1. free-standing (110) slab of tetragonal (P42/nmc) ZrO2 with 8 cation layers, indices based on a 3.6 × 3.6 × 5.2 Å unit cell, bare surfaces: r²SCAN+rVV10 (remark: not checked against measurements; it may have no barrier to the lower form; only metastable) mean surface M–(μ_2-O) bond distance 2.04 Å, average Bader charge of 2-fold coordinated surface O -1.27 e, mean surface M–(μ_4-O) bond distance 2.26 Å, average Bader charge of 4-fold coordinated surface O -1.35 e
2. a free-standing (101) film of 8 cation layers cut from polar orthorhombic (Pca21) HfO2, polar axis c, 1×2 cell, with 1 × (O²⁻ added on the positive face and O²⁻ taken off on the negative face) per 73 Å² cell: r²SCAN+rVV10 (remark: not checked against measurements) average bond length of 2-fold coordinated O at the positive polar surface 1.99 Å, average Bader charge of 2-fold coordinated O on the positive polar surface -1.26 e, average bond length of 3-fold coordinated O at the positive polar surface 2.11 Å, average Bader charge of 3-fold coordinated O on the positive polar surface -1.32 e